Computed values

[r2SCAN+rVV10] monoclinic palladium diselenide (PdSe2) [P21/c]: electron effective mass = 0.44 m_e
[r2SCAN+rVV10] Hg(HF)2(AsF6)2 [P-1]: electron effective mass = 1.20 m_e
[r2SCAN meta-GGA] RhVO4 [Pnc2]: electron effective mass = 1.90 m_e
[r2SCAN meta-GGA] triclinic Na4MoO5 (sodium molybdenum oxide) [P-1]: electron effective mass = 16.00 m_e
[r2SCAN meta-GGA] monoclinic Ba2N2O11Ti6 [Cm]: electron effective mass = 2.40 m_e
[r2SCAN+rVV10] monoclinic potassium tetrachloroborate (KBCl4) [P21/m]: electron effective mass = 0.63 m_e
[r2SCAN meta-GGA] cubic sodium octafluoroprotactinate (Na3PaF8) [Pm-3m]: electron effective mass = 43.00 m_e
[r2SCAN meta-GGA] trigonal CsO8P2Sb [P-3]: electron effective mass = 1.20 m_e
[r2SCAN meta-GGA] monoclinic K2PuF7 (potassium plutonium fluoride) [C2/c]: electron effective mass = 25.00 m_e
[r2SCAN meta-GGA] orthorhombic Sr2Cu3O5 (strontium copper oxide) [Cmmm]: electron effective mass = 3.10 m_e
[r2SCAN meta-GGA] rhombohedral Ca6Cr2HN6 [R-3]: electron effective mass = 3.50 m_e
[r2SCAN+rVV10] PdC10N2H10I2 [C2/m]: electron effective mass = 0.94 m_e